{"compound": "Hf2Pb", "space_group": "I4/mcm", "method": "HSE06", "remark": "doubtful", "average DOS within approximately ±0.2 eV of the Fermi level [states/eV per atom]": 0.241}
{"compound": "rhombohedral Nb3VC3", "space_group": "R3m", "method": "r2SCAN", "average DOS within approximately ±0.2 eV of the Fermi level [states/eV per atom]": 0.461}
{"compound": "trigonal Cs2NiTeO6", "space_group": "P-3m1", "system": "constrained to the Cs2PdTeO6 lattice", "method": "PET-OMAD-S (machine-learned potential)", "isotropic shear modulus μ (Hill approximation) [GPa]": 17.67, "Young's modulus (Voigt–Reuss–Hill average) [GPa]": 44.08, "elastic stiffness constant C11 [GPa]": 36.96, "elastic stiffness constant C12 [GPa]": 15.77, "elastic stiffness constant C13 [GPa]": 0.62, "elastic stiffness constant C33 [GPa]": 204.5}
{"compound": "trigonal Hg5CdS3Se3", "space_group": "P3m1", "method": "N12", "computed energy gap [eV]": 0.00}
{"compound": "tetragonal Cs2SiCl5Br", "space_group": "I4mm", "method": "PBEsol", "lowest zone-centre optic mode frequency (negative when imaginary) [cm^-1]": 48.39}
{"compound": "tetragonal CuAuSn", "space_group": "I4/mmm", "method": "PBEsol", "enthalpy of formation [eV/atom]": -0.13}
{"compound": "RuCu2O2F4", "space_group": "C2/m", "method": "SOGGA11-X", "computed direct band gap [eV]": 3.157, "median optical transition energy [eV]": 3.905}
{"compound": "SnSi3O8", "space_group": "C2", "method": "PBEsol+D3(BJ)", "remark": "doubtful: it includes the strain energy of another functional's geometry", "enthalpy of formation [eV/atom]": -2.40}
{"compound": "monoclinic Hf2Te", "space_group": "C2/m", "system": "+3% equibiaxial strain in (001)", "method": "HSE06", "average DOS within approximately ±0.4 eV of the Fermi level [states/eV per atom]": 0.471, "E_strain [meV per atom]": 21.68, "average in-plane stress (tensile positive) [GPa]": 4.506}
{"compound": "monoclinic HfSn2Te6", "space_group": "C2/m", "method": "r2SCAN+D3(BJ)", "average nearest-neighbor distance at the 3-coordinate Te site [Å]": 2.936}
{"compound": "tetragonal HfNb5MoN7", "space_group": "I4mm", "method": "MACE-MPA-0 (machine-learned potential)", "elastic stiffness constant C44 [GPa]": 74.23, "Poisson's ratio from the Hill-averaged bulk and shear moduli": 0.340, "polycrystalline longitudinal elastic wave velocity v_l [km s⁻¹]": 7.087, "polycrystalline transverse sound velocity [km s⁻¹]": 3.486, "θ_D from the mean sound velocity [K]": 522.4}
{"compound": "cubic LiYCu4", "space_group": "F-43m", "method": "PET-MAD-S 1.6 (machine-learned potential)", "polycrystalline longitudinal elastic wave velocity v_l [km s⁻¹]": 4.528, "polycrystalline transverse sound velocity [km s⁻¹]": 2.246, "θ_D from the mean sound velocity [K]": 306.1}